First-principles data

| compound | space group | theory | bulk modulus [GPa] |
|---|---|---|---|
| TiV2C | Cmcm | GGA-PBEsol | 230 |
| WTi3C4 | Amm2 | PET-OMAD-S (machine-learned potential) | 182 |
| Ba4SiGeO4Se4 | Pm | MACE-MPA-0 (machine-learned potential) | 35 |
| RbKCd2As2 | P4mm | PET-OMAD-S (machine-learned potential) | 25 |